harmonic transition-state theory on r²SCAN+rVV10//rev-vdW-DF2 predicts that the reaction cyclo[C(CHCH3)CHCHCHCH]* + O* → cyclo[C(CHCH2)CHCHCHCH]* + OH* on Rh(111) (remark: the same calculation in rev-vdW-DF2 missed its lab check on barriers; the slab's lower magnetic state isn't used) has a log10 of the forward rate constant in s⁻¹ (200 °C, per site at unit coverages) of -0.2, a log10 of the forward rate constant in s⁻¹ (300 °C, per site at unit coverages) of 2.0, a log10 of the forward rate constant in s⁻¹ (400 °C, per site at unit coverages) of 3.6 and a log10 of the backward rate constant in s⁻¹ (300 °C, per site at unit coverages) of 2.3.
harmonic transition-state theory on optB88-vdW//rev-vdW-DF2 gives the dissociation step cyclo[C(CH2CH3)(SiI2)CHCHCHCH]_ads → CpEt_ads + SiI2_ads on the NiSi(111) slab with Ni and Si in its terminating layer (remark: the same calculation in rev-vdW-DF2 missed its lab check on barriers) a log10 of the forward rate constant in s⁻¹ (200 °C) of 8.3, a log10 of the forward rate constant in s⁻¹ (300 °C) of 9.2 and a log10 of the forward rate constant in s⁻¹ (400 °C) of 9.9.